## Na4SiGeS4O2 (#8)
PBE results
mean distance from O to its nearest neighbour: 1.696 Å
mean distance from S to its nearest neighbour: 2.140 Å

## Sc2B2S5O (#5)
PBE results
mean distance from O to its nearest neighbour: 1.373 Å
mean distance from S to its nearest neighbour: 1.827 Å